HSE12s run on trigonal W3S2Se2Te2 (space group P3m1, no. 156) (remark: doubtful: the gap is so narrow that the bands may be crossed or inverted) finished: calculated smallest direct gap = 0.175 eV